DFT results

crystal  space group  case  theory  remark  result
elementary step Hf(NH2)(HF)F3* → Hf(NH2)F3* + HF* on HfN(100) with mixed Hf/N termination  -  -  rev-vdW-DF2  freeing the products takes more than this barrier; a reactant or product has no intact minimum  TS Hf···F distance (bond cleavage) 3.64 angstrom; abs(ν_imag) at the TS, rigid slab 37 cm⁻¹; net Bader charge on the adsorbate in the activated complex -0.70 e; ZPE correction to E_a,fwd 0.00 eV
hexagonal Al3Ir  P63/mmc, No. 194  free-standing (11-20) nanofilm (thickness 0.43 nm), 2-atomic-layer film with current flowing along [1-100] at 300 K  PBEsol on rescaled r2SCAN geometries  not checked against measurements  conductance per unit width in the ballistic limit (Fermi energy shifted by -0.2 eV) 2.70 G₀/nm; conductance per unit width in the ballistic limit (Fermi energy shifted by -0.1 eV) 2.29 G₀/nm; conductance per unit width in the ballistic limit (Fermi energy shifted by +0.1 eV) 3.85 G₀/nm; conductance per unit width in the ballistic limit (Fermi energy shifted by +0.2 eV) 3.50 G₀/nm
amorphous indium-zinc oxide (5:1 In:Zn)  -  O atom (bonded to 4 In at 2.17 to 2.30 Å), quenched, defect-free, sample ID 6  HSE06 on r2SCAN geometries  such values missed their lab check; a learned potential made the glass  ¹⁷O QCC (C_Q) 3.71 MHz
NH2/H-terminated Si(100)-(2×1) (one of each per dimer, all NH2 on the same side of the dimer row)  -  reaction N-H* + AlCl3 → N-AlCl2* + HCl (first ligand exchange), computational cell spanning 1.18 nm^2  rev-vdW-DF2//r2SCAN+rVV10  not checked against measurements  energy change on reactant adsorption (adsorbed minus separated) -2.00 eV; ΔE from infinitely separated reactants to infinitely separated products -0.74 eV; reaction energy from separated reactants to separated products at the most favorable site found -0.79 eV; ΔE (separated reactants → adsorbed products, before desorption) -1.11 eV; gaseous product desorption energy 0.37 eV
(V_O + 2H) defect near the interface of SiO2 on the polar surfaces of GaN  -  0.7 Å into amorphous SiO2 from interface 1 (Ga face, (0001), of GaN)  HISS  one site in one model; shallow levels aren't counted; the passivant doesn't stay bonded at the defect  equilibrium charge state with E_F = E_VBM of GaN 4 e; q (E_F at GaN CBM) 0.00 e
ordered Hf0.5Zr0.5O2  Pc, No. 7  La_Zr–V_O center, O site, 1 Hf + 2 Zr neighbours at a mean 2.11 Å, net moment 1 μB at charge -2 and 0 μB at charge -3  r²SCAN  one charge is never the lowest (negative U); the host also self-traps holes; such values missed their lab check  spectral width of the emission at T = 0 K (h⁺ capture, initial q = -3) 0.44 eV
bixbyite In2O3  -  point defect Cd_In, charge +1, spin 1, on the In site with 6 O at a mean 2.19 Å, about C2 symmetry, nucleus: O with 3 In at 2.19 to 2.29 Å and 1 Cd at 2.36 Å, with the most spin, mean of 2 alike  HSE  a lower, rearranged state exists  l = 1 component of the spin population in the atom's PAW sphere 0.531 electrons
cubic CuPd  Pm-3m, No. 221  tensile loading in the [111] direction, uniaxial stress state  r²SCAN  past the first instability in r2SCAN  lowest phonon frequency at 10% tensile strain (small-supercell wavevectors, translational modes excluded, negative if imaginary) -0.90 THz; lowest phonon frequency at 15% tensile strain (small-supercell wavevectors, translational modes excluded, negative if imaginary) -1.67 THz